At the LDA level, C16F8I2 (P21/c) shows an effective mass of electrons of 2.54 mₑ.
At the PBEsol level, MnFeCo3Ni3 (P4mm) (under biaxial strain of +2.4% in the (001) plane) shows a length of lattice vector a of 3.569 angstrom, a c-axis length of 6.772 angstrom, a ρ of 8.926 g cm⁻³, an average nearest-neighbor distance of 2.442 angstrom, a shortest Mn–neighbor distance in the first coordination shell of 2.467 angstrom and a longest Mn bond length in the first coordination shell of 2.524 angstrom.
According to r2SCAN, Hg3WN4 (I-42m) (+2% uniaxial strain along [001]) has a length of lattice vector a of 5.052 angstrom, a c-axis length of 10.18 angstrom, a ρ of 10.76 g cm⁻³, an average nearest-neighbor distance of 2.045 angstrom, a shortest N–neighbor distance in the first coordination shell of 1.882 angstrom and an average strain perpendicular to the loading direction of -0.816 %.
According to optPBE-vdW, PbSn2Se3 (Immm) (+2.25% biaxial strain in the (001) plane) has a cell volume per atom of 30 Å^3/atom.
At the MACE-MPA-0 (machine-learned potential) level, Cr3Ir7 (C2/m) shows a bulk modulus B0 of 312 GPa.
At the MACE-MPA-0 (machine-learned potential) level, Zr2FeRh (Cmmm) (remark: without LO-TO splitting) shows an ω_max(Γ) of 221 cm^-1.
At the BLYP level, Cu3SbS4 (Amm2) (ordered Ima2 structure) (remark: doubtful: it includes the strain energy of another functional's geometry) shows a relative energy E_rel (reference: P-43m ordering) of 65.28 meV atom⁻¹.
According to HSE06+D3, C14H4S12 (P-1) (pressure: 4 GPa) has a computed smallest valence-to-conduction band gap at the same k-point of 1.627 eV.
At the AM05 level, LuGa2Al2 (I4/mmm) (+2% biaxial strain in the (001) plane, other dimensions held) shows a mean density of states in a window of roughly ±0.2 eV centred on EF of 0.427 states/eV per atom.
At the PBEsol level, Sn5S2Se2Te (R3m) (remark: doubtful: this method may have relaxed the cell to another structure than the given one) shows a cell volume per atom of 26 Å^3/atom.
According to r2SCAN, Ca3Cu3As2Sb (P-62m) has a ρ of 5.420 g cm⁻³, an average nearest-neighbor distance of 2.769 angstrom, a length of lattice vector a of 6.934 angstrom, a c-axis length of 4.286 angstrom and an avg. NN distance at the Cu site (12 neighbors) of 3.041 angstrom.
At the r²SCAN+D3(BJ)-ATM level, C2H6S2 (P212121) (under +3% shear between [100] and [010]) shows an effective mass of electrons of 1.39 mₑ.
According to PBEsol, SiCoGe (Pnma) has a cell volume per atom of 14 Å^3/atom.
According to PET-OMat-S (machine-learned potential), Mg2AuZn3 (R-3m) has a Voigt–Reuss–Hill shear modulus of 35.22 GPa, a Young's modulus (Voigt–Reuss–Hill average) of 91.25 GPa, an elastic modulus C11 of 120.0 GPa, an elastic modulus C12 of 44.56 GPa, an elastic modulus C13 of 52.73 GPa and an elastic modulus C33 of 131.5 GPa.
At the r2SCAN level, Rb2CoF4 (I4/mmm) shows a length of lattice vector a of 4.130 angstrom, a c-axis length of 13.62 angstrom, a ρ of 4.372 g cm⁻³, an average nearest-neighbor distance of 2.256 angstrom, a shortest Rb–neighbor distance in the first coordination shell of 2.825 angstrom and a longest Rb bond length in the first coordination shell of 2.920 angstrom. In the lab, it shows a = 4.135, c = 13.67 Å (K2NiF4 type).
According to r2SCAN, CuCd2GaTe4 (Pmn21) has a cell volume per atom of 31 Å^3/atom.
According to PBEsol, MoO2 (Pa-3) (on the lattice of RuO2) (remark: doubtful) has a bulk modulus B0 of 358 GPa.
According to MACE-MPA-0+D3(BJ) (machine-learned potential), InSbS3 (P3m1) has a min. optical phonon freq. at Γ (imag. as negative) of 52.38 cm^-1.
At the HSE06 level, Ca2TiO4 (P4122) (+0.5% [001] uniaxial strain) shows a computed smallest valence-to-conduction band gap at the same k-point of 4.937 eV, an energy difference ΔE with respect to the unstrained lattice of 0.020 meV atom⁻¹ and a σ (uniaxial, tension positive) of 0.202 GPa.
At the MACE-MPA-0 (machine-learned potential) level, Pd2Cu7Sn3 (Imm2) (remark: without LO-TO splitting) shows an ω_max(Γ) of 191 cm^-1.
At the BEEF-vdW level, Cd3Hg2Te5 (Imm2) shows a bulk modulus B0 of 31 GPa.
At the MS0 level, Hf2VWNi2Si6 (Cm) (remark: doubtful: the average over energy may be far from the value at the Fermi level itself, and can even change the other way) shows a mean density of states in a window of roughly ±0.4 eV centred on EF of 0.455 states/eV per atom.
According to AM05, NiPd7Al8 (Cm) (remark: doubtful: it includes the strain energy of another functional's geometry) has a formation enthalpy of -0.6 eV per atom.
At the PBEsol level, Cs2NaBiBr6 (Fm-3m) shows a bulk modulus B0 of 17 GPa.